wurtzite SiGe (P63mc) / GLLB-SC / calculated band-gap energy 0.79 eV [measured: Si0.5Ge0.5 (alloy, amorphous): optical gap 1.43 eV (film, hydrogenated a-Si,Ge:H, about 50 at.% Ge, magnetron sputtered, Tauc plot)]
(1 1 0)-oriented Ta3Nb5 surface (P4/mmm), 6.9 Å slab / r²SCAN+D3(BJ)-ATM (remark: doubtful) / density of states N(E) averaged over approximately E_F ± 0.2 eV 1.132 states/eV per atom
tungsten diarsenide (C2/m), iridium incorporated on the tungsten sublattice (Ir_W), 1 in every 12 substituted / SG4 / density of states N(E) averaged over approximately E_F ± 0.4 eV 0.383 states/eV per atom
HfZrTiNi (I4/mmm) / DFT-LDA (remark: doubtful: it includes the strain energy of another functional's geometry) / mixing energy relative to Hf2TiNi and Zr2TiNi in the P4/mmm structure 0.422 meV per atom
SnGeSeTe (Cm), phosphorus incorporated on the selenium sublattice (P_Se), 1 in every 9 substituted / HSE06 hybrid DFT (remark: doubtful: it includes the strain energy of another functional's geometry) / substitutional energy 1.20 eV
ullmannite-type IrSbSe (P213) / DD-RSH-CAM / calculated width of the largest electronic gap close to E_F 1.782 eV / calculated HOMO-LUMO energy gap ΔE_HL 1.782 eV
YAl (Cmcm), (001) surface, 4.4 Å film / HSE06 hybrid DFT / vacuum work function 3.41 eV
Ta2Al (I41/amd), tungsten incorporated on the tantalum sublattice (W_Ta) (next to 6 Al and 6 Ta), 1 in every 16 substituted / TM (remark: doubtful: it includes the strain energy of another functional's geometry) / substitutional energy 0.65 eV